DFT results

According to PBEsol+SOC, the (0001) surface of MnPt2Ni9 (P-3m1) (6.2 Å film) has a calculated energy gap of 0.00 eV.
At the HSE06 hybrid DFT level, nickel on the iridium site in A15 Nb<sub>3</sub>Ir (1/8 substitution) shows a DOS near E<sub>F</sub> (about ±0.4 eV) of 0.540 states/eV per atom.
According to DFT-LDA, bromine on the sulfur site (site 1 of 2) in a sheet of ZrTiSnS<sub>6</sub> (1/24 substitution) (remark: doubtful) has a total spin magnetic moment of the cell of 0.969 Bohr magnetons.
At the r2SCAN meta-GGA level, platinum on the cobalt site in cobalt distannide (CoSn<sub>2</sub>) (I4/mcm, tetragonal) (1/8 substitution) shows a substitution energy of -1.10 eV.
At the r2SCAN meta-GGA level, double perovskite Cs<sub>2</sub>AgAuCl<sub>6</sub> (I4/mmm, tetragonal) (remark: doubtful: two programs disagree under PBEsol) shows a m<sub>e</sub>* of 0.35 mₑ.
At the WC level, SrGa<sub>2</sub>Al (Pnma, orthorhombic) (remark: doubtful: it includes the strain energy of another functional's geometry) shows an E<sub>f</sub> of -0.48 eV per atom.
At the PET-OMat-S (machine-learned potential) level, Fe6Co6NiPd (Amm2) shows a bulk modulus K of 174 GPa.
At the DFT-LDA level, MnS<sub>5</sub>F (P1, triclinic) shows a DOS near E<sub>F</sub> (about ±0.2 eV) of 0.326 states/eV per atom, a spin polarization around the Fermi energy of 21.72 % and a largest single-site spin moment (m<sub>max</sub>) of 3.994 Bohr magnetons.
At the SOGGA level, Sb substituting for S in Rb2Cu2STe (Amm2) (1 in 6) (remark: doubtful: it includes the strain energy of another functional's geometry) shows a substitution energy of 2.53 eV.
According to HSE06 hybrid DFT, Nb<sub>2</sub>Si(101) surface (I4/mcm, tetragonal) (film thickness 7.8 Å) has a calculated energy gap of 0.00 eV.
According to r2SCAN meta-GGA, Rh<sub>2</sub>CuAl<sub>8</sub>(010) surface (C2/m, monoclinic) (film thickness 6.8 Å) has a work function Φ of 4.41 eV.
At the DFT (PBEsol) level, a neutral Zr vacancy (next to 3 Mg and 9 Zr) in Mg3Zr4 (P63/m) (28-atom cell, Zr-rich) shows an E<sub>f</sub> of 2.49 eV.
At the PET-OMat-S (machine-learned potential) level, gallium on the lead site (site 5 of 5) in Pb<sub>5</sub>Sn<sub>2</sub>Se<sub>2</sub>Te<sub>5</sub> (Cm, monoclinic) (1/15 substitution) shows a substitution energy of 0.47 eV.
According to HSE06 hybrid DFT, Nb6Cr7 (R-3m) has a calculated energy gap of 0.00 eV.
According to DFT (PBEsol), ordered In0.2Al0.2Ga0.6P0.6As0.4 (No. 8) has an E<sub>f</sub> of -0.34 eV per atom.
According to r²SCAN+D3(BJ), a sheet of As3Se4 (R-3m) (2 layers) has an average nearest-neighbor distance ⟨d<sub>NN</sub>⟩ of 2.654 angstrom, an out-of-plane distance between the outermost atoms of 21.39 angstrom and an average interlayer spacing of 12.09 angstrom.
According to HSE06 hybrid DFT, Zr<sub>3</sub>SnTe<sub>8</sub> (P6<sub>3</sub>mc, hexagonal) has a DOS near E<sub>F</sub> (about ±0.4 eV) of 0.246 states/eV per atom.
At the DFT-LDA level, a (100) film of CaCo<sub>2</sub>Si<sub>2</sub> (thickness of about 10 Å, with substitution of the outermost Co by Ni) shows a DOS near E<sub>F</sub> (about ±0.2 eV) of 0.623 states/eV per atom.
At the DFT (PBEsol) level, a neutral Cs vacancy in Cs2PdTeO6 (P-3m1) (30-atom cell) shows a calculated largest gap near E<sub>F</sub> of 2.125 eV and a calculated HOMO-LUMO gap of 0.000 eV.
According to r2SCAN meta-GGA, manganese on the mercury site in zincblende mercury telluride (1/16 substitution) has a substitution energy of -0.76 eV.
At the HSE06 hybrid DFT level, Ag4TeSe3S2 (Cm) shows a DOS near E<sub>F</sub> (about ±0.4 eV) of 0.391 states/eV per atom.
According to HSEsol, CaPt<sub>3</sub>Al<sub>2</sub> (P6/mmm, hexagonal) has a calculated energy gap of 0.00 eV.
At the HSE06 hybrid DFT level, a neutral vacancy on the yttrium sublattice in Y<sub>2</sub>ScGa<sub>9</sub> (P4/mmm, tetragonal) (48-atom supercell, elemental reference states) (remark: doubtful: it includes the strain energy of another functional's geometry) shows an E<sub>f</sub> of 2.95 eV.
According to GW (G₀W₀@r²SCAN), Cd<sub>2</sub>SnSiO<sub>6</sub> (R3, rhombohedral) has a calculated largest gap near E<sub>F</sub> of 3.350 eV and a calculated HOMO-LUMO gap of 3.350 eV.
At the r²SCAN+D3(BJ) level, HfZrTiSnS<sub>8</sub> (P2/m, monoclinic) shows an atomic volume of 21.8 Å^3/atom.
At the DFT-LDA level, the (100) surface of Y5SiSe5 (C2/m) (6.1 Å film) shows a calculated energy gap of 0.00 eV.
At the r²SCAN+SOC level, the (10-10) surface of Nb2IrAl3 (P63/mmc) (13.4 Å film) shows a DOS near E<sub>F</sub> (about ±0.2 eV) of 0.463 states/eV per atom.
At the r²SCAN+SOC level, orthorhombic perovskite strontium zirconate (Pnma, orthorhombic) shows a calculated largest gap near E<sub>F</sub> of 4.259 eV and a calculated HOMO-LUMO gap of 4.259 eV.
According to DFT-LDA, the (100) surface of RhNiP (P4/nmm) (5.2 Å film) has a conduction band minimum below the vacuum level of 5.24 eV.
At the r2SCAN meta-GGA level, WMo<sub>2</sub>O<sub>6</sub> (P4<sub>2</sub>/mnm, tetragonal) shows a DOS near E<sub>F</sub> (about ±0.4 eV) of 0.348 states/eV per atom.
At the r2SCAN meta-GGA level, titanium on the chromium site in chromium antimony triselenide (CrSbSe<sub>3</sub>) (Pnma, orthorhombic) (1/8 substitution) shows a lattice parameter a of 9.360 angstrom, a b lattice parameter of 3.826 angstrom, a c of 13.67 angstrom, an average distance from the dopant site to its 6 nearest neighbors of 2.625 angstrom and a change in cell volume per atom of 0.918 %.
At the DFT (PBEsol) level, Se substituting for Cl (site 1 of 3) in Cs2Sn2Cl5I (Amm2) (1 in 20) shows a calculated HOMO-LUMO gap of 0.000 eV.